{"compound": "interstitially incorporated H2 molecule in amorphous indium-gallium oxide (In:Ga molar ratio of 3:1)", "system": "sites beside voids, averaged", "method": "HISS + transition-state theory with r2SCAN prefactors", "remark": "a learned potential made the glass; not checked against measurements", "log10 of the lowest-barrier hop's rate per second (charge 0, H2 moves to another place, at 100 °C)": 2.2, "log10 of the lowest-barrier hop's rate per second (charge 0, H2 moves to another place, at 250 °C)": 5.2, "log10 of the lowest-barrier hop's rate per second (charge 0, H2 moves to another place, at 400 °C)": 6.8}
{"compound": "interstitial H in amorphous In-Ga-Zn oxide (In:Ga:Zn = 2:1:2)", "system": "mean over sites", "method": "DD-PBE0 + transition-state theory with r2SCAN prefactors", "remark": "a learned potential made the glass; not checked against measurements; in r2SCAN it would probably ionise first at some sites", "log10 of the lowest-barrier hop's rate per second (charge -1, H moves among the metals, at 100 °C)": 1.6, "log10 of the lowest-barrier hop's rate per second (charge -1, H moves among the metals, at 250 °C)": 4.9, "log10 of the lowest-barrier hop's rate per second (charge -1, H moves among the metals, at 400 °C)": 6.8}
{"compound": "(H2)_i in amorphous In–Ga–Zn–O (In:Ga:Zn = 1:1:2)", "system": "sites beside voids, averaged", "method": "HSE06 (relaxed in HSE06) + transition-state theory with r2SCAN prefactors", "remark": "a learned potential made the glass; not checked against measurements", "log10 of the lowest-barrier hop's rate per second (charge 0, from H2 to one H on metal and a hydroxyl, at 100 °C)": 5.6, "log10 of the lowest-barrier hop's rate per second (charge 0, from H2 to one H on metal and a hydroxyl, at 250 °C)": 7.3, "log10 of the lowest-barrier hop's rate per second (charge 0, from H2 to one H on metal and a hydroxyl, at 400 °C)": 8.3}
{"compound": "H interstitial in amorphous Ga2O3", "system": "site mean", "method": "HSE06 (relaxed in HSE06) + transition-state theory with r2SCAN prefactors", "remark": "a learned potential made the glass; not checked against measurements", "log10 of the lowest-barrier hop's rate per second (charge -1, from H on metal to a hydroxyl, at 100 °C)": -3.9, "log10 of the lowest-barrier hop's rate per second (charge -1, from H on metal to a hydroxyl, at 250 °C)": 1.0, "log10 of the lowest-barrier hop's rate per second (charge -1, from H on metal to a hydroxyl, at 400 °C)": 3.8}
{"compound": "interstitial H in amorphous In-Ga-Zn oxide (In:Ga:Zn = 1:3:6)", "system": "mean over sites", "method": "DD-PBE0 + transition-state theory with r2SCAN prefactors", "remark": "a learned potential made the glass; not checked against measurements", "log10 of the lowest-barrier hop's rate per second (charge +1, the proton moves to another O, at 100 °C)": 4.3, "log10 of the lowest-barrier hop's rate per second (charge +1, the proton moves to another O, at 250 °C)": 6.8, "log10 of the lowest-barrier hop's rate per second (charge +1, the proton moves to another O, at 400 °C)": 8.2}
{"compound": "O vacancy binding two H atoms in amorphous In-Ga-Zn-O (In:Ga:Zn = 2:3:1)", "system": "site mean", "method": "r2SCAN + transition-state theory", "remark": "a learned potential made the glass; not checked against measurements", "log10 of the lowest-barrier hop's rate per second (charge 0, from two H on metals to one H on metal and a hydroxyl, at 100 °C)": -4.2, "log10 of the lowest-barrier hop's rate per second (charge 0, from two H on metals to one H on metal and a hydroxyl, at 250 °C)": 0.8, "log10 of the lowest-barrier hop's rate per second (charge 0, from two H on metals to one H on metal and a hydroxyl, at 400 °C)": 3.6}
{"compound": "V_O defect in amorphous In-Ga-Zn oxide, In/Ga/Zn = 2/1/1", "system": "site mean", "method": "DD-PBE0 + transition-state theory with r2SCAN prefactors", "remark": "a learned potential made the glass; not checked against measurements", "log10 of the lowest-barrier hop's rate per second (charge +2, the vacancy moves, at 100 °C)": 4.4, "log10 of the lowest-barrier hop's rate per second (charge +2, the vacancy moves, at 250 °C)": 6.7, "log10 of the lowest-barrier hop's rate per second (charge +2, the vacancy moves, at 400 °C)": 8.1}
{"compound": "an O vacancy holding two H in amorphous In-Zn oxide (In:Zn = 1:1)", "system": "mean over sites", "method": "HISS + transition-state theory with r2SCAN prefactors", "remark": "a learned potential made the glass; not checked against measurements; a larger cell would probably lower r2SCAN's barrier at most sites", "log10 of the lowest-barrier hop's rate per second (charge 0, from two H on metals to one H on metal and a hydroxyl, at 100 °C)": -2.6, "log10 of the lowest-barrier hop's rate per second (charge 0, from two H on metals to one H on metal and a hydroxyl, at 250 °C)": 1.8, "log10 of the lowest-barrier hop's rate per second (charge 0, from two H on metals to one H on metal and a hydroxyl, at 400 °C)": 4.3}